Computed values

- Ga3PBiSb in P3m1, No. 156: PET-OMAD-S (machine-learned potential) atomic volume 26.5 Å^3/atom
- Co in Fm-3m, No. 225: WC total magnetic moment per atom 1.61 μB/atom; vs experiment: saturation moment per atom = 1.7 μB (close-packed cubic)
- ScInAl2N4 in P4/mmm, No. 123: PET-OMat-S (machine-learned potential) atomic volume 10.6 Å^3/atom
- trigonal Te, -0.5% uniaxial strain along [1-100]: SevenNet-0+D3(BJ) (machine-learned potential) (remark: doubtful: this method may have relaxed the cell to another structure than the given one) total energy per atom referenced to zero strain 0.013 meV/atom, longitudinal stress in uniaxial tension (+) or compression (−) -0.038 GPa
- GeO2 in I41/amd, No. 141: AM05 calculated energy gap 1.98 eV; vs experiment: GeO2 (rutile, P42/mnm): band gap = 4.68 eV
- NbCoAl2 in I-4m2: MACE-MPA-0 (machine-learned potential) lowest zone-center optical phonon frequency (negative if imaginary) 105.8 cm-1
- Si3GeO8 in C2, +2.25% shear strain between [010] and [001]: WC effective mass of electrons 0.61 mₑ
- BaCaSn2O6 in Amm2: GGA-PBEsol (remark: without LO-TO splitting) top zone-centre optical mode 763 cm-1
- TaN in I41md, +2% biaxial strain in the (001) plane, other dimensions held: r²SCAN hole effective mass mh* harmonically averaged over directions 0.201 mₑ, total energy per atom referenced to zero strain 24.00 meV/atom, direction-averaged in-plane stress σip (positive for tension) 17.07 GPa
- Zn3S2Se in I-4m2, No. 119: GGA-PBE (remark: without LO-TO splitting) top zone-centre optical mode 310 cm-1
- FePtNi2 in P-6m2, No. 187, -2.4% uniaxial strain along [1-100]: MACE-MPA-0 (machine-learned potential) atomic volume 12.7 Å^3/atom
- InGaPSb in Pmm2: DFT-LDA ΔHf -0.15 eV atom⁻¹
- Zr3TiN4 in Pmmm: DFT-LDA density of states within about 0.2 eV of the Fermi energy 0.373 states/eV per atom
- MgFeClBr3, ultrathin sheet, +4% uniaxial strain in its plane, at right angles to a shortest lattice vector: GGA-PBEsol density of states within about 0.2 eV of the Fermi energy 0.655 states/eV per atom, near-EF spin polarization -100 %, largest atomic spin magnetic moment 3.462 μB, total energy per atom referenced to zero strain 6.274 meV/atom, uniaxial stress (tension positive) 1.299 N/m
- In2GaAlAs4 in P-42m, No. 111: MACE-MPA-0 (machine-learned potential) ΔHf -0.31 eV atom⁻¹
- ordered As2S1.5Se1.5 in Cm, No. 8, -1.5% biaxial strain in the (100) plane: PBE+D3(BJ) total energy per atom referenced to zero strain 3.774 meV/atom, direction-averaged in-plane stress σip (positive for tension) -1.698 GPa
- K2CdZnP2 in P-6m2: GGA-PBEsol (remark: doubtful: the gap is so narrow that the bands may be inverted) effective mass of electrons 0.07 mₑ
- MoSTe in R3m, No. 160, -1.5% biaxial strain in the (0001) plane: DFT-LDA (remark: without LO-TO splitting) top zone-centre optical mode 427 cm-1
- Ba2SrO3 in P-3m1, No. 164, at 2 GPa: GGA-PBE length of lattice vector a 3.837 Å, cell parameter along the c axis 9.436 Å, mass density 5.663 g cm⁻³, mean nearest-neighbour distance 2.699 Å, shortest O–X distance (X in the first shell) 2.642 Å, longest O bond length in the first coordination shell 2.756 Å
- AgCl in P63mc, No. 186: PBE+D3(BJ) (remark: doubtful: it includes the strain energy of another functional's geometry) energy relative to the rock-salt phase 52.57 meV/atom
- GeSi4C5 in P3m1: GFN1-xTB (tight binding) calculated energy gap 2.24 eV
- TiGeC2 in P63mc, No. 186: PBE0 calculated smallest direct gap 2.943 eV
- Sr2Ag2AsSb in P-6m2, No. 187: GGA-PBE mass density 5.942 g cm⁻³, mean nearest-neighbour distance 2.947 Å, length of lattice vector a 4.700 Å, cell parameter along the c axis 8.584 Å, average distance from the Sb site to its 3 nearest neighbors 2.714 Å
- AgFeGa4Se8 in C2, +6.75% shear strain between [010] and [100]: GGA-PBE mean nearest-neighbour distance 2.434 Å, shortest Ag–X distance (X in the first shell) 2.633 Å, longest Ag bond length in the first coordination shell 2.649 Å
- Na3PaF8 in I4/mmm, No. 139, -1.2% uniaxial strain along [001]: r²SCAN+rVV10 calculated smallest direct gap 5.023 eV
- PbVS3 in Pm-3m: r²SCAN+rVV10 density of states within about 0.2 eV of the Fermi energy 0.569 states/eV per atom
- LuV2Co2B in Cmm2: GGA-PBE ΔHf -0.23 eV atom⁻¹
- NaSb2NbO6 in P4mm, No. 99, at 4 GPa: GW (G0W0 from PBE) calculated energy gap 1.22 eV
- Ti2NbWCo8 in Pmm2, +2% biaxial strain in the (010) plane, other dimensions held: SevenNet-l3i5 (machine-learned potential) total energy per atom referenced to zero strain 13.64 meV/atom, direction-averaged in-plane stress σip (positive for tension) 8.331 GPa
- Cr5FeSe3Te3 in P3m1, No. 156: PET-OMat-S (machine-learned potential) lowest zone-center optical phonon frequency (negative if imaginary) 30.49 cm-1
- Y2ScGaAlN5 in Cm, No. 8: B3LYP calculated energy gap 2.49 eV
- MgPt in P213, No. 198, -1.5% biaxial strain in the (001) plane: WC density of states within about 0.2 eV of the Fermi energy 0.397 states/eV per atom